Ca4Sb6O19 in I23 was studied in r2SCAN, where its bulk elastic modulus equals 111 GPa.
Ta9Nb2 in C2/m was studied in r2SCAN, where its bulk elastic modulus equals 197 GPa.
Within r2SCAN, Zr4AgIn3 intermetallic in I4/mmm, no. 139 is found to have a bulk elastic modulus of 103 GPa.
Within r2SCAN, Zr2SbAs in P63/mmc, no. 194 is found to have a bulk elastic modulus of 113 GPa.
silver zinc fluoride (Ag3Zn4F12) in Im-3, no. 204 was studied in r2SCAN, where its bulk elastic modulus equals 101 GPa.
švenekite (monocalcium arsenate) was studied in r2SCAN, where its bulk elastic modulus equals 45 GPa.
Sr4Ti5Si4O22 in C2/m, no. 12 was studied in r2SCAN, where its bulk elastic modulus equals 141 GPa.
Within r2SCAN, calcium rhodium zinc arsenide (Ca2Rh4ZnAs3) in P-4m2, no. 115 is found to have a bulk elastic modulus of 130 GPa.